Calculated properties

the reaction WO$_{2}$(OH)-OWO$_{2}$OH + HO$_{2}$⁻ (aq, W-O cleavage, anion O-O bond kept, WO$_{3}$ cluster model) (3 further explicit waters, etchant at 1 mol/L, an alternative to the lowest path found, a path on which the metal first binds the new group) was studied in PBE0-D3(BJ)/SMD//B3LYP-D4 (remark: this method missed its lab check; the metal has fewer neighbors than in many solids, so may react far more easily than its film; the metal may hold too few waters; ωB97M-V's barriers on metals are below measured ones; forms with a further bridge, which can be much lower, were left out), where its activation free energy at 25 °C (largest rise from the reactants or any earlier minimum) equals 45.9 kJ/mol.
the aqueous reaction of water with the SiO$_{2}$ model cluster Si(OH)$_{2}$F-OSi(OH)$_{3}$ that breaks the Si–O bond (6 further explicit waters, in pure water, associative path) was studied in PBE0-D3(BJ)/SMD//B3LYP-D4 (remark: this method missed its lab check), where its activation free energy at 25 °C (largest rise from the reactants or any earlier minimum) equals 52.8 kJ/mol and its log10 of the pseudo-first-order Eyring rate constant per bond in s⁻¹ at 25 °C in pure water equals 3.5.